{"formula": "Sr₂CdTeO₆", "sg": "Fm3̄m", "xc": "r²SCAN+rVV10", "remark": "doubtful: it includes the strain energy of another functional's geometry", "formation energy [eV per atom]": -2.23}